DFT results

## chlorinated monoclinic HfO2(-111), with 9.2 Cl per nm², ligand transfer Cl* + Htfac → tfac* + HCl (tfac = trifluoroacetylacetonate), which hands tfac to a top Hf atom (originally bonded to 4 O and 3 Cl), 1.31 nm² cell
HSE06-D3(BJ)//r2SCAN+rVV10 results
remark: not checked against measurements; a far lower form of the product probably exists; includes the strain of a crowded layer
energy of reaction between the separated reactants and the separated products: 0.41 eV
energy of reaction from the isolated reactants to the adsorbed products, without desorption: 0.18 eV
E_des of the gaseous product: 0.23 eV

## α-quartz SiO2(10-10) with 7.6 vicinal silanols per nm², etch step (*O)2SiF2 + HCl(g) → (*O)SiClF2 + *OH (HCl breaking the Si-O back bond; once the site has reacted with 1 HF), 1.31 nm² cell
r2SCAN+rVV10 results
Δμ⊥ per cell (initial surface → adsorbed products, outward positive): -0.19 e Å